initially bare TiN(100), then modified (N replaced by 3 Cl: 2.8 per nm²), recoil ejection of N from the surface, kick along the outward normal to the N atom, which has 4 N-Ti bonds to the surface and lies 2.65 Å below the highest atom, 0.71 nm² cell at 0 K by r2SCAN => pre-kick mean N-Ti bond length to the surface 2.04 angstrom, q_Bader of the kicked N (before the kick) -1.50 e, average Bader charge on the bonded Ti neighbours prior to recoil 1.77 e